Computed values

| formula | symmetry | system | method | remark | result |
|---|---|---|---|---|---|
| chalcopyrite AgAlSe2 | I-42d | (110) surface, ending in Se over AgAl | r2SCAN | - | surface energy per unit area 0.42 J/m² |
| ordered Sr0.75Ca0.25Br2 | No. 166 | - | r2SCAN+rVV10 | - | exfoliation energy 9.9 meV Å⁻²; exfoliation energy E_exf 58 meV/atom; monolayer E_vac − E_VBM 7.93 eV; E_vac − E_CBM (monolayer) 2.32 eV |
| (100) O12Sr3Ta4 surface | No. 204 | terminated by Sr3O4 over 2 O | r2SCAN | - | work function φ 1.22 eV |
| (10-12) BaCaF6Mg surface | No. 163 | terminated by F over 2 F | r2SCAN | - | occupied surface-state energy relative to the VBM 0.76 eV; mean tensile surface stress (τ_11 + τ_22)/2 0.6 N/m |
| Y4Ti3GeO14 | R-3m | V on Ti's site | r2SCAN with HSE06 band edges | - | ε(+1/0) − E_v 2.35 eV; donor ionization energy (+1/0) 2.14 eV; acceptor ionization energy (0/-1) 3.15 eV; E_c − ε(0/-1) 1.34 eV |
| (101) LiNSr surface | No. 131 | terminated by half a layer of Li over Sr | r2SCAN | - | outward relaxation of surface Li atoms relative to the slab center -0.41 Å |
| (100) Ag2O11Te4 surface | No. 2 | terminated by O (out of AgTeO4) over half a layer of Ag2Te2, O, O, AgTeO3 (out of AgTeO4) and 3 O | r2SCAN | - | mean tensile surface stress (τ_11 + τ_22)/2 0.4 N/m |
| (10-14) As2CaIn2 surface | No. 166 | terminated by In over As, from the bulk band edges | r2SCAN+rVV10 | - | ionization potential (IP) 3.49 eV |
| quartz-type GeO2 | - | nearest-neighbor V(O)–Si(Ge) pair | HSE06 | - | metastable ε(+1/0) − E_v 2.70 eV; metastable donor ionization energy (+1/0) 2.77 eV |
| wurtzite-stannite Cu2S4SiZn | - | - | r2SCAN with HSE06 band edges | - | p-type pinning level above the valence band edge 0.14 eV; depth of the n-type pinning level below E_C 1.50 eV |
| orthorhombic Ba2In2O5 | - | - | r2SCAN | - | E_f -2.32 eV atom⁻¹ |
| CaP2Sr2 | No. 72 | point defect Cr(Ca) | r2SCAN+rVV10 with HSE06 band edges | - | luminescence band width at 300 K for capture of a hole by the defect with charge -1 0.34 eV |
| (01-11) CN2O2Y2 surface | No. 164 | terminated by O over N, from the bulk band edges | HSE06 | - | electron affinity (EA) 1.21 eV |
| Ga2Te3 | No. 9 | point defect Sn(Ga), site 4a at 0.03 0.25 0.5, in the growth that favours it most | r2SCAN+rVV10 with HSE06 band edges | - | ΔH_f (E_F = E_VBM + E_g/2) 0.89 eV |
| Al6C3N2 | No. 166 | point defect B(C), site 3a at 0 0 0 | r2SCAN with HSE06 band edges | Its formation energy is below zero at every Fermi level, so either the crystal takes up this defect in bulk, or a competing phase that would limit it isn't listed | acceptor ionization energy (0/-1) 0.16 eV; E_c − ε(0/-1) 0.25 eV |
| (010) FePt3V2 surface | No. 65 | terminated by VPt over FePt | r2SCAN | - | work function φ 4.63 eV |
| HfO2 | - | Cu migration by the interstitial mechanism, monoclinic, charge +1 | CCSD(T) embedded in RPA+ | this method missed its lab check | migration energy barrier E_m within the (1 0 0) plane 1.97 eV |
| (100) AsH2LiO4 surface | No. 33 | terminated by H (out of LiH2) over O, O, As, 2 O, LiH2, LiH (out of LiH2) and O | r2SCAN | - | outward relaxation of surface H atoms relative to the slab center -0.01 Å |
| (111) CSc6Sn2 surface | No. 225 | terminated by Sc3Sn over C | r2SCAN | - | surface energy per unit area 1.06 J/m² |
| (20-1) ordered CuAlSe1.5S0.5 surface | No. 5 | terminated by Se over Al, from the bulk band edges | r2SCAN | - | ionization potential (IP) 5.38 eV |
| (101) Hf2Pd surface | No. 139 | terminated by half a layer of Pd over Hf | r2SCAN | - | mean tensile surface stress (τ_11 + τ_22)/2 1.5 N/m |
| (100) AgAuBa4O6 surface | No. 63 | terminated by O over O and 2 Ba | r2SCAN | - | lowest empty surface level below the bottom of the conduction band 0.11 eV; mean tensile surface stress (τ_11 + τ_22)/2 1.8 N/m |
| (111) AgBiFe2O8 surface | No. 1 | terminated by O over FeO and, on the other side, terminated by O over O and FeO | r2SCAN | - | surface energy averaged over both terminations 0.60 J/m²; lowest empty surface level below the bottom of the conduction band 0.34 eV; mean tensile surface stress averaged over in-plane directions 0.6 N/m |
| (112) Bi14MoO24 surface | No. 1 | terminated by BiO over Bi2O2 and Bi2O4, from the bulk band edges | HSE06 | - | electron affinity (EA) 2.08 eV |
| SrYCuSe2S | Cmcm | (001) surface, ending in half a plane of SrCuS over Se, from the bulk band edges | r2SCAN | - | electron affinity (EA) 3.36 eV |
| RbGd2CuSe4 | Cmcm | (001) surface, ending in Se over Gd, from the bulk band edges | r2SCAN+rVV10 | - | electron affinity (EA) 4.01 eV |
| ordered Ca3BiAs0.5P0.5 | No. 14 | point defect Co(Ca), site 4e at 0.14 0.04 0.25 | HSE06 | - | ε(+1/0) − E_v 0.12 eV; donor ionization energy (+1/0) 1.25 eV; acceptor ionization energy (0/-1) 1.13 eV; E_c − ε(0/-1) 0.24 eV |
| BaN2Si | No. 64 | point defect Si(N), site 8f at 0 0.1 0.42 | r2SCAN with HSE06 band edges | further charges may be stable | ε(+3/+1) − E_v 0.98 eV; E_c − ε(+3/+1) 3.15 eV; ε(+1/0) − E_v 0.99 eV; donor ionization energy (+1/0) 3.13 eV; acceptor ionization energy (0/-1) 2.09 eV; E_c − ε(0/-1) 2.03 eV |
| (001) La2O2Te surface | No. 139 | terminated by half a layer of Te over La | r2SCAN | - | lowest empty surface level below the bottom of the conduction band 0.24 eV; mean tensile surface stress (τ_11 + τ_22)/2 0.0 N/m |
| Ti0.75Zn0.25NiSb | F-43m | random alloy | r2SCAN | - | mean nearest-neighbour Ti–Ni distance 2.55 Å; mean nearest-neighbour Zn–Ni distance 2.58 Å |
| sinoite (N2OSi2) | - | nearest-neighbor F(O)–F(O) pair | HSE06 | - | ε(+2/0) − E_v 3.29 eV; E_c − ε(+2/0) 3.31 eV; ε(0/-2) − E_v 4.48 eV; E_c − ε(0/-2) 2.13 eV |
| (0001) CGeMn2 surface | No. 194 | terminated by half a layer of Ge over Mn | r2SCAN | - | mean tensile surface stress (τ_11 + τ_22)/2 1.5 N/m |